Ca5TeSe4 (I4/m) by r2SCAN+rVV10 => effective mass of conduction electrons within the a–b plane 0.42 m_0, electron mass parallel to the c-axis 0.36 m_0
Ba2Cu2ThSe5 (C2/m) by r2SCAN+rVV10 => me*[010] 0.42 m_0, effective mass of electrons in the [10−1] direction 0.44 m_0, electron effective mass along a direction 23° from [101] 1.2 m_0
ZrTi2O6 (Cm) by r2SCAN meta-GGA => me*[010] 1.2 m_0, effective mass mn* for electrons 7° away from the c axis 4.5 m_0, mn* at 7° to the bc-plane normal 6.8 m_0
F4InSc (C2/c) by r2SCAN meta-GGA => electron mass parallel to the c-axis 1.6 m_0, me*[010] 2.1 m_0